Calculated properties

PBEsol+DMFT gives Co3Zn (P4/mmm) a maximum long-time d-shell magnetic moment in the paramagnetic phase of 0.862 Bohr magnetons, a max. instantaneous d moment of 1.640 Bohr magnetons and a QP mass enhancement of 2.465.

PBEsol+DMFT predicts that Ti2CuAl2 (I4mm, #107) has a maximum long-time d-shell magnetic moment in the paramagnetic phase of 0.344 Bohr magnetons, a max. instantaneous d moment of 1.694 Bohr magnetons and a QP mass enhancement of 1.309.